DFT results

According to DFT-r2SCAN, a pair of substitutional Al and Ti atoms on the Ru sublattice of hexagonal Ru (space group P63/mmc, #194) (96-site cell, d_pair = 3.77 Å, site-to-site distance 3.79 Å, 4 host neighbors in common) has a V_rel(pair) − ΣV_rel(isolated defects) of 0.0 Å³, a maximum host-atom displacement of 0.05 Å, an Al Bader charge of 2.00 e, a shortest Al-Ru interatomic distance of 2.66 Å, a displacement of Al from the ideal lattice site of 0.02 Å and a Ti Bader charge of 1.43 e. At the DFT-r2SCAN level, the interstitial-interstitial C–O complex in cubic Mo (space group Im-3m, #229) (108-site cell, d(C–O) = 3.79 Å, 1 host neighbor in common, CN(C–Mo) = 6, CN(O–Mo) = 5) shows a V_rel(pair) − ΣV_rel(isolated defects) of -0.2 Å³, a maximum host-atom displacement of 0.42 Å, a C Bader charge of -1.49 e, a shortest C-Mo interatomic distance of 1.94 Å, an O Bader charge of -1.26 e and a shortest O-Mo interatomic distance of 1.97 Å. According to DFT-r2SCAN, interstitial H paired with Mn substituting for Co in cubic Co (space group Fm-3m, #225) (3.05 Å pair in a 108-site cell, 3 host atoms common to both first shells, H–Co coordination number 6) has a V_rel(pair) − ΣV_rel(isolated defects) of -0.1 Å³, a maximum host-atom displacement of 0.06 Å, a Mn Bader charge of 0.50 e, a shortest Mn-Co interatomic distance of 2.52 Å, a displacement of Mn from the ideal lattice site of 0.01 Å and a H Bader charge of -0.33 e. At the DFT-r2SCAN level, the N_i–N_i defect pair in cubic RuAl (space group Pm-3m, #221) (CsCl prototype, 108-site supercell, pair distance 4.24 Å, 1 common host neighbour, both N coordinated by 2 Al and 4 Ru) shows a V_rel(pair) − ΣV_rel(isolated defects) of 0.2 Å³, a maximum host-atom displacement of 0.33 Å, a N Bader charge of -1.70 e and a shortest N-Al interatomic distance of 1.82 Å. According to DFT-r2SCAN, a pair of substitutional Ta and S atoms on the Cu sublattice of cubic Cu (space group Fm-3m, #225) (108-site cell, d_pair = 4.56 Å, site-to-site distance 4.37 Å, 2 host neighbors in common) has a V_rel(pair) − ΣV_rel(isolated defects) of 0.1 Å³, a maximum host-atom displacement of 0.07 Å, a Ta Bader charge of 1.16 e, a shortest Ta-Cu interatomic distance of 2.58 Å, a displacement of Ta from the ideal lattice site of 0.02 Å and a S Bader charge of -0.75 e. According to DFT-r2SCAN, interstitial H paired with Mn substituting for Ir in cubic Ir (space group Fm-3m, #225) (1.76 Å pair in a 108-site cell, 3 host atoms common to both first shells, H–Ir coordination number 3) has a V_rel(pair) − ΣV_rel(isolated defects) of 0.7 Å³, a maximum host-atom displacement of 0.08 Å, a Mn Bader charge of 0.99 e, a shortest Mn-Ir interatomic distance of 2.63 Å, a displacement of Mn from the ideal lattice site of 0.12 Å and a H Bader charge of -0.21 e. At the DFT-r2SCAN level, a pair of substitutional In and Mn atoms on the Ag sublattice of cubic Ag (space group Fm-3m, #225) (108-site cell, d_pair = 4.11 Å, site-to-site distance 4.11 Å, 4 host neighbors in common) shows a V_rel(pair) − ΣV_rel(isolated defects) of 0.4 Å³, a maximum host-atom displacement of 0.03 Å, an In Bader charge of 0.47 e, a shortest In-Ag interatomic distance of 2.93 Å, a displacement of In from the ideal lattice site of 0.00 Å and a Mn Bader charge of 0.82 e. At the DFT-r2SCAN level, the arsenic–oxygen pair, where arsenic replaces silicon and oxygen is displaced from the center of a vacant nickel site, in orthorhombic NiSi (space group Pnma, #62) (MnP-type, 96-site supercell, pair separation 2.89 Å, lattice-site separation 2.39 Å, no common host neighbors, O coordinated by 3 Si) shows a V_rel(pair) − ΣV_rel(isolated defects) of -0.7 Å³, a maximum host-atom displacement of 0.32 Å, an As Bader charge of -0.10 e, a shortest As-Ni interatomic distance of 2.31 Å, a displacement of As from the ideal lattice site of 0.05 Å and an O Bader charge of -1.73 e. At the DFT-r2SCAN level, the complex of substitutional Cu_Ni with off-centre O_Ni in cubic NiAl (space group Pm-3m, #221) (CsCl type, 108-site supercell, r = 2.06 Å (lattice-site distance 2.86 Å), 4 common host neighbours, O has 4 Al nearest neighbours) shows a V_rel(pair) − ΣV_rel(isolated defects) of 0.1 Å³, a maximum host-atom displacement of 0.09 Å, a Cu Bader charge of -1.13 e, a shortest Cu-Al interatomic distance of 2.39 Å, a displacement of Cu from the ideal lattice site of 0.34 Å and an O Bader charge of -1.74 e. According to DFT-r2SCAN, interstitial H paired with Mn substituting for Cu in tetragonal CuAl2 (space group I4/mcm, #140) (θ structure, 96-site cell, d = 3.39 Å, 1 host atom neighbouring both, H with 2 Al neighbours) has a V_rel(pair) − ΣV_rel(isolated defects) of -0.3 Å³, a maximum host-atom displacement of 0.30 Å, a Mn Bader charge of -1.91 e, a shortest Mn-Cu interatomic distance of 2.41 Å, a displacement of Mn from the ideal lattice site of 0.03 Å and a H Bader charge of -0.90 e.